Computed values

alpha-cristobalite SiO₂ (101) surface, single silanol coverage 4.9 /nm², reaction O-GaEt2* + H2O → O-GaEt(OH)* + C2H6 (co-reactant's ligand exchange; following O-H* + GaEt3 → O-GaEt2* + C2H6; the grafted Ga is bonded to one O and one OH of the surface), 1.63 nm² supercell by r2SCAN+rVV10 -> lower limit of the transition-state imaginary frequency 1145 1/cm
4H-SiC(0001) slab whose top-layer Si atoms are each capped with a single H, etch step (*C)3SiH + HF(g) + HF(g) → (*C)3SiF + HF(g) + H2(g) (HF replacing H, with a second HF as the proton's relay), cell area 0.98 nm² by r2SCAN+rVV10 (remark: on the hexagonally stacked one of this polytype's two terraces) -> lower limit of the transition-state imaginary vibrational frequency 842 1/cm
Si(111) whose top-layer Si atoms each carry one H, etch step (*Si)3SiH + H2O(g) + H2O(g) → (*Si)3Si(OH) + H2(g) + H2O(g) (H2O replacing H, with a second H2O as the proton's relay), 1.15 nm² supercell by r2SCAN+rVV10 -> lower limit of the imaginary vibrational frequency at the transition state 875 1/cm
hydroxylated monoclinic HfO2(-111), with 2.3 terminal OH, 2.3 bridging OH and 2.3 H2O per nm², reaction O-H* + SiMe3(NMe2) → O-SiMe3* + HNMe2 (first ligand exchange), cell area 1.31 nm² by r2SCAN+rVV10 (remark: so low a frequency is only rough) -> lower limit of the transition-state imaginary vibrational frequency 85 1/cm
amorphous Al₂O₃ with a surface F coverage of 7.2 nm⁻², etch step *AlF2 + HCl(g) → *AlF2-Cl + H (on 1 O) (HCl splitting its H-Cl bond), starting site geometry: one Al bound to F (1.65 Å), F (1.72 Å), O (1.79 Å) and O (1.82 Å), cell area: 1.11 nm² by r2SCAN+rVV10 (remark: one patch of a glass that a learned potential made; one site of one small amorphous model; the surface is metastable, as it has a lower form; so low a frequency is only rough) -> lower limit of the transition-state imaginary vibrational frequency 53 1/cm
clean TiO₂ anatase (101), etch step *TiBr2 + HBr(g) → *TiBr2-Br + H (on 1 O) (HBr splitting its H-Br bond; once the site has reacted with 2 HBr), cell area 1.16 nm² by r2SCAN+rVV10 (remark: the reference surface relaxed to a lower form; the saddle covers only a later part of the step; the site starts with other ligands than the equation's; so low a frequency is only rough) -> lower limit of the transition-state imaginary vibrational frequency 127 1/cm
a-Si₃N₄ surface model with 4.3 NH₂ sites and 4.3 NH sites per nm², etch step (*N)3Si(NH2) + HCl(g) → (*N)3SiCl + NH3(g) (HCl replacing NH2), reaction site: Si, initial bonds to N: 1.73, 1.73, 1.79 and 1.79 Å, bond broken: 1.73 Å, cell area: 1.16 nm² by r2SCAN+rVV10 (remark: one patch of a glass that a learned potential made; one site of one small amorphous model; the saddle covers only a later part of the step; the surface is metastable, as it has a lower form; so low a frequency is only rough) -> lower limit of the transition-state imaginary vibrational frequency 123 1/cm
clean a-InGaZnO₄ surface, etch step PF3(g) → F (on 1 In and 1 Zn) + PF2 (on 1 O) (PF3 breaking its P-F bond), cell area 1.16 nm² by r2SCAN+rVV10 (remark: one patch of a glass that a learned potential made; so low a frequency is only rough) -> lower limit of the transition-state imaginary vibrational frequency 95 1/cm
Si₀.₅Ge₀.₅(100)(2×1) with one H per dimer atom, etch step (*Si)2(*SiH)GeF + HF(g) + H2O(g) → (*Si)2GeF2 + *SiH2 + H2O(g) (HF breaking the Ge-Si dimer bond, with H2O as the proton's relay), one Ge at the site coordinated before the step to F at 1.76 Å and Si at 2.40, 2.41 and 2.45 Å, 1.22 nm² simulation cell by r2SCAN+rVV10 (remark: one random arrangement of the alloy) -> lower limit of the imaginary vibrational frequency at the transition state 189 1/cm
amorphous WO₃ with 4.1 OH/nm² (model of the native oxide on W), reaction O-H* + Ru(acac)3 → O-Ru(acac)2* + Hacac (Ru(acac)3 = tris(acetylacetonato)ruthenium), surface cell area 1.46 nm² by r2SCAN+rVV10 (remark: an unconfirmed saddle; one patch of a glass that a learned potential made) -> lower limit of the transition-state imaginary frequency 55 1/cm, ΔE_ZPE of the transition state with respect to the isolated reactants 0.09 eV
LaF₃(0001) surface, ligand transfer F* + Sn(acac)2 → acac* + SnF(acac), which hands acac to a top La atom (originally bonded to 9 F), 1.33 nm² supercell by r2SCAN+rVV10 (remark: the saddle covers only a later part of the step) -> lower limit of the imaginary vibrational frequency at the transition state 49 1/cm
clean GaN (101̄0), reaction Mg (adatom) + Ga (top layer) → Mg (top layer) + Ga (adatom) (an adatom's exchange into the top layer), 1.32 nm² supercell by r2SCAN+rVV10 -> lower limit of the transition-state imaginary frequency 94 1/cm